{"formula": "AlH2F* → AlHF* + H* on Al/Rh-terminated RhAl(110)", "xc": "rev-vdW-DF2", "remark": "this method missed its lab check", "activation energy from the adsorbed reactant [eV]": 0.02, "transition-state energy referenced to the vapour-phase reactant [eV]": -3.05}
{"formula": "amorphous InGaZnO4 with a low mass density of 5.24 g cm⁻³", "case": "Ga atom (neighbours O at 1.84, 1.89, 1.97 and 2.15 Å; H at 1.65 Å; nearest metal In at 3.03 Å; 1.65 Å from the defect) at an O vacancy holding one H (charge -1; as H on metal; the missing O was bonded to 1 In, 1 Ga and 1 Zn; nearest metals Ga at 1.7 Å, Zn at 1.9 Å, Zn at 2.9 Å, In at 3.2 Å and In at 3.6 Å)", "xc": "HSE06 on r2SCAN geometries", "remark": "such values missed their lab check; a learned potential made the glass; it may ionize in a larger cell; metals trap two of the electrons, and in HSE06 such forms are almost never as stable as charge +1; the sign means little, as η is near 1", "quadrupole interaction constant C_Q of the ⁷¹Ga nucleus [MHz]": -12.3, "ηQ": 0.81}
{"formula": "N-decorated O vacancy near the interface of amorphous Al2O3 on amorphous InGa3Zn2O8", "case": "distance from interface 1 into the amorphous InGa3Zn2O8: 4.9 Å", "xc": "HSE06 hybrid DFT", "remark": "one site in one model; the glass itself may hold the carrier; this method missed its lab check", "thermodynamic charge-state transition energy (+1/0) measured from the valence band top of amorphous InGa3Zn2O8 [eV]": 2.07, "thermodynamic charge-state transition energy (0/-1) measured from the valence band top of amorphous InGa3Zn2O8 [eV]": 2.51}
{"formula": "amorphous Si3N4 slab bearing 4.3 NH2 and 4.3 NH per square nanometer of surface", "case": "etch step (*N)2SiF2 + HF(g) + H2O(g) → (*N)SiF3 + *NH + H2O(g) (HF breaking the Si-N back bond, with H2O as the proton's relay; once the site has reacted with 1 HF), Si site, starting coordination 2 F (1.59, 1.61 Å) + 2 N (1.73, 1.75 Å), rupture of the 1.73 Å bond, lateral cell area 1.16 nm²", "xc": "transition-state theory on r2SCAN+rVV10", "remark": "this method missed its lab check on barriers; its edge-sharing tetrahedra may be unusually reactive; one patch of a glass that a learned potential made; one site of one small amorphous model; the surface is metastable, as it has a lower form", "log10 of the elementary-step rate constant in s⁻¹ from the adsorbed state at T = 25 °C": -9.7, "log10 of the elementary-step rate constant in s⁻¹ from the adsorbed state at T = 250 °C": -0.7, "log10 of the elementary-step rate constant in s⁻¹ from the adsorbed state at T = 600 °C": 4.1}
{"formula": "m-hafnia", "case": "hydrogen on the oxygen site, Wyckoff position 4e, coordinated by 3 Hf and 1 O at 2.19 Å on average, Δμi = 0 for all elements (elemental references)", "xc": "HSE06 hybrid DFT", "remark": "not checked against measurements", "E_form (EF at midgap) [eV]": 3.80, "energetically most favorable charge state, Fermi level halfway between VBM and CBM [e]": 1, "ΔEf(q = +1) with the Fermi energy at the VBM [eV]": 0.95, "ΔEf(q = 0) with the Fermi energy at the VBM [eV]": 6.22, "ΔEf(q = -1) with the Fermi energy at the VBM [eV]": 11.63}
{"formula": "neutral hydrolysis of the Si–N bond in SiH3-NHSiH3 (a cluster model of H-rich nitride or polysilazane) in aqueous solution", "case": "associative mechanism in pure water, 3 extra explicit H2O, alternative to the lowest-energy path found", "xc": "PBE0-D3(BJ)/SMD//B3LYP-D4", "remark": "this method missed its lab check; ωB97M-V's Si-N barriers are far below those from measured etch rates", "largest free energy barrier at 25 °C measured from the reactants or any preceding minimum [kJ/mol]": 97.3}
{"formula": "perovskite SrHfO3 with 1 Al for Hf and 1 F for O in 8 formula units", "case": "lowest arrangement found, stress-free, space group P1, pseudocubic axes a ≤ b ≤ c, single domain at 0 K and fixed strain", "xc": "r2SCAN+rVV10 with PBEsol's Born charges and ε∞", "remark": "not checked against measurements", "effective k value along c over ±1 MV/cm": 29.9, "induced polarization P_ind at E = 1 MV/cm (along c, stiffer polarity) [μC cm⁻²]": 2.56, "stored energy density at 1 MV/cm along c (stiffer field polarity) [J/cm³]": 1.27, "field-induced polarisation along c at 1 MV/cm, softer sense [μC cm⁻²]": 2.56, "stored energy density W at E = 1 MV/cm (E ∥ c, softer sense) [J/cm³]": 1.28}
{"formula": "initially bare InP(110), after adsorbing 8.2 Cl per nm²", "case": "removal of one surface atom as InCl(g), 1.47 nm² cell", "xc": "r2SCAN+rVV10", "remark": "not checked against measurements; a rebuilt layer, which a real surface needn't reach; an upper bound", "lowest-energy removal cost among the sites examined, any ligands taken off the surface [eV]": 2.22}
{"formula": "surface reaction MoF6(ads) + BH2(ads) → MoF5(ads) + BH2F(ads) on Mo(110)", "xc": "harmonic transition-state theory on rev-vdW-DF2", "remark": "this method missed its lab check on barriers; an adsorbed state has a lower form, perhaps behind a barrier; the path may rise further; a lower minimum lies just before the saddle; only an estimate, as no saddle converged; further bonds break past the saddle", "log10 of the forward rate constant in site⁻¹ s⁻¹ at 200 °C and unit coverages": 10.8, "log10 of the forward rate constant in site⁻¹ s⁻¹ at 300 °C and unit coverages": 11.2, "log10 of the forward rate constant in site⁻¹ s⁻¹ at 400 °C and unit coverages": 11.4}
{"formula": "fluorine-doped silicate glass (SiOF) with 7 at% F (Si36F8O68 supercell)", "case": "one He atom, one amorphous cell, at its Si11O11 ring bottleneck, nearest atom 2.21 Å from the center in the gas-free matrix, minimum penetrant–matrix distance He–O 2.42 Å", "xc": "r2SCAN on r2SCAN+rVV10 geometries", "remark": "not checked against measurements; the glass is a bond-switching model", "permeation energy barrier ΔE_perm (top of the easiest pathway through the glass, with the free gas as zero) [eV]": 0.19, "diffusion barrier (highest point on the lowest-barrier path through the glass, relative to the lowest-energy site) [eV]": 0.20}
{"formula": "single N2 molecule in an interstitial position in amorphous 2:1 In-Ga oxide", "case": "at a void-edge site hosting molecular N2 at q = 0, neither N coordinated to a metal, EF = EC, N2 gas reference", "xc": "HSE06 hybrid DFT", "remark": "a learned potential made the glass; not checked against measurements; without dispersion; one site in one model", "formation energy at charge 0 [eV]": 2.46}
{"formula": "TaSi2 (tantalum disilicide)", "sg": "P6222, #180", "case": "tungsten on the tantalum site, rich conditions defined by equilibrium with the elemental solids or by vacancy formation energies falling to zero, other intermetallic or compound phases disregarded", "xc": "optB86b-vdW on r2SCAN geometries", "remark": "not checked against measurements", "defect formation energy of dissolved W, Ta-rich chemical potentials, bulk W reference [eV]": 0.68, "defect formation energy of dissolved W, Si-rich chemical potentials, bulk W reference [eV]": -0.68}
{"formula": "phosphorus–palladium neutral-atom pair in isolation", "case": "energies in the center-of-mass system, collision at zero impact parameter, lowest state found", "xc": "scalar-relativistic MP2", "remark": "not checked against measurements", "closest-approach distance at 1 eV [Å]": 1.649, "closest-approach distance at 3 eV [Å]": 1.577, "closest-approach distance at 10 eV [Å]": 1.430, "closest-approach distance at 30 eV [Å]": 1.235, "closest-approach distance at 100 eV [Å]": 0.999, "closest-approach distance at 300 eV [Å]": 0.783}
{"formula": "clean TiN(100) surface", "case": "1-hexyne adsorbed, in-plane cell area 1.16 nm²", "xc": "r2SCAN+rVV10", "remark": "not checked against measurements", "energy of molecular adsorption, with negative values meaning bound [eV]": -1.17}
{"formula": "In-Ga-Zn oxide (amorphous, 4:2:3 metal atomic ratio)", "case": "O atom (bonded to 2 In and 2 Ga; 3.37 Å from the defect) at an O vacancy holding one H (charge -1; as H on metal; the missing O was bonded to 2 In and 2 Ga; nearest metals In at 1.5 Å, Zn at 1.7 Å, In at 2.3 Å, Ga at 2.8 Å and Ga at 3.7 Å)", "xc": "r2SCAN meta-GGA", "remark": "not checked against measurements; a learned potential made the glass; metals trap two of the electrons, and in HSE06 such forms are almost never as stable as charge +1; without the cell's charged background, about 0.2 eV higher per unit of positive charge; with the core hole its sign may differ", "initial-state O 1s core-level binding energy shift relative to the O average in the defect-free film [eV]": 0.55, "initial-state ΔBE(O 1s) vs. the same atom without the defect [eV]": -0.01}
{"formula": "water attack facilitated by H2SO4(aq) on the SiN_x model cluster Si(NHSiH3)2F-NHSiH3 with rupture of the Si–N bond", "case": "1 M pre-complexed etchant, +3 explicit H2O, associative route", "xc": "ωB97M-V/C-PCM//B3LYP-D4", "remark": "this method missed its lab check; no saddle was found, so a constrained structure stands in for it", "Gibbs energy of activation Δ‡G for TS1 measured from the isolated reactants (formation of the Si-O bond, 25 °C) [kJ/mol]": 55.5}